DFT results

1. Mg2SO [Cmmm, orthorhombic]: r²SCAN average distance d_avg from O to the 4 nearest atoms 2.012 Å
2. Nb2S3O [Pm, monoclinic]: r²SCAN+D3(BJ) average distance d_avg from O to the 4 nearest atoms 2.227 Å, average distance d_avg from S to the 4 nearest atoms 2.605 Å
3. Zn6S5O [Pm, monoclinic]: HSE06 average distance d_avg from O to the 4 nearest atoms 2.090 Å, average distance d_avg from S to the 4 nearest atoms 2.335 Å
4. Mg4SO3 [Amm2, orthorhombic]: r²SCAN average distance d_avg from O to the 4 nearest atoms 2.021 Å
5. MgZnO2 [Cm]: r²SCAN average distance d_avg from O to the 4 nearest atoms 1.972 Å
6. Pb4SO3 [Pm, monoclinic]: rVV10 average distance d_avg from O to the 4 nearest atoms 2.523 Å, average distance d_avg from S to the 4 nearest atoms 2.686 Å
7. ordered Mg0.25Cd0.5Zn0.25O [Pm, monoclinic]: HSE06 average distance d_avg from O to the 4 nearest atoms 2.089 Å
8. MgCd2ZnS3O [Pm]: HSE06 average distance d_avg from O to the 4 nearest atoms 2.154 Å, average distance d_avg from S to the 4 nearest atoms 2.462 Å